Calculated properties

Calculations on the (100) facet of ordered Zr₀.₅Hf₀.₅O₂ (I-4m2, no. 119) (6.0 Å slab) with PBE yield a surface energy of 0.93 J/m2. Calculations on the (010) surface of CdMg3O4 (Cm) (5.1 Å film) with PBE yield a surface energy of 1.12 J/m2. With r2SCAN, we obtain for the (100) facet of Ni₂Sc₂Sn (P4/mbm, no. 127) (3.5 Å slab) (remark: doubtful: it includes the strain energy of another functional's geometry) a surface energy of 1.57 J/m2. With r2SCAN+rVV10, we obtain for the (11-20) surface of Ti4CrFe2Ni (R3m) (10.6 Å film) (remark: doubtful: it includes the strain energy of another functional's geometry) a surface energy of 2.92 J/m2. With PBEsol, we obtain for the (110) facet of AsGa₃P₂ (Cmc2₁, no. 36) (7.6 Å slab) a surface energy of 0.71 J/m2. With WC, we obtain for the (111) facet of Cu3Au-type MnPt₃ (9.1 Å slab) (remark: doubtful: it includes the strain energy of another functional's geometry) a surface energy of 1.98 J/m2. Calculations on the (110) facet of fluorite-type lutetium dihydride (3.5 Å slab) with PET-OMat-S (machine-learned potential) yield a surface energy of 1.11 J/m2. Calculations on the (11-20) facet of AlInNSb (R3m, no. 160) (5.9 Å slab) with PBE yield a surface energy of 0.41 J/m2.